crystal	symmetry	case	theory	result
cubic Ta6Zr6F	Fd-3m, no. 227	ISPIN = 1	DFT-r2SCAN	D_calc 10.77 g/cc; cohesive energy per atom 6.70 eV atom⁻¹; N(EF) 1.02 per eV per atom
trigonal TaHSe	P-3m1, no. 164	-	rev-vdW-DF2	D_calc 9.86 g/cc; E_compound − E_competing phases 27 meV atom⁻¹; N(EF) 0.17 per eV per atom
tetragonal Ni4Co4Fe	I4/mmm, no. 139	-	DFT-r2SCAN	D_calc 9.04 g/cc; E_compound − E_competing phases 53 meV atom⁻¹; cohesive energy per atom 4.70 eV atom⁻¹; N(EF) 0.99 per eV per atom
rhombohedral ScNi2BiO6	R3, no. 146	-	DFT-r2SCAN	D_calc 6.89 g/cc; E_compound − E_competing phases 59 meV atom⁻¹; cohesive energy per atom 5.03 eV atom⁻¹
orthorhombic CdCu2SiTe2S2	Fmm2, no. 42	-	r2SCAN+rVV10	D_calc 5.31 g/cc; E_compound − E_competing phases 73 meV atom⁻¹; cohesive energy per atom 3.55 eV atom⁻¹
tetragonal InCu2Y2	P4/mbm, no. 127	-	DFT-r2SCAN	D_calc 6.61 g/cc; E_compound − E_competing phases -24 meV atom⁻¹; cohesive energy per atom 4.12 eV atom⁻¹; N(EF) 0.80 per eV per atom
orthorhombic Co3NbTi2	Imma, no. 74	-	DFT-r2SCAN	D_calc 7.34 g/cc; E_compound − E_competing phases 10 meV atom⁻¹; cohesive energy per atom 5.30 eV atom⁻¹; N(EF) 0.55 per eV per atom
cubic IrZrSb	F-43m, no. 216	-	DFT-r2SCAN	D_calc 10.61 g/cc; E_compound − E_competing phases -350 meV atom⁻¹; cohesive energy per atom 6.23 eV atom⁻¹
Ba2MnTe3	Pnma	-	SCAN	D_calc 5.35 g/cc
trigonal In3BiTe2	P-3m1, no. 164	-	r2SCAN+rVV10	D_calc 7.53 g/cc; E_compound − E_competing phases 40 meV atom⁻¹; cohesive energy per atom 2.85 eV atom⁻¹; N(EF) 0.30 per eV per atom
monoclinic CeLiO2	P21/c, no. 14	-	DFT-r2SCAN	D_calc 5.88 g/cc; E_compound − E_competing phases 12 meV atom⁻¹; cohesive energy per atom 5.82 eV atom⁻¹
cubic ScBi3O6	Ia-3, no. 206	-	DFT-r2SCAN	D_calc 8.10 g/cc; E_compound − E_competing phases 123 meV atom⁻¹; cohesive energy per atom 4.60 eV atom⁻¹